Calculated properties

[PET-MAD-S 1.6 (machine-learned potential)] CsRbLi4I6 (space group C2/m): cell volume per atom = 36.1 Å³ per atom
[DFT-r2SCAN] Al2TeSe4 (space group I4/m), +2% biaxial strain in the (001) plane, other dimensions held: strain energy = 2.237 meV atom⁻¹, mean in-plane stress (negative in compression) = 0.680 GPa
[DFT-HSE06] PdPtSb2 (space group P-3m1): density of states within about 0.2 eV of the Fermi energy = 0.404 states/eV per atom
[SevenNet-l3i5 (machine-learned potential)] cubic Lu₂B (space group Fm-3m): cell volume per atom = 20.5 Å³ per atom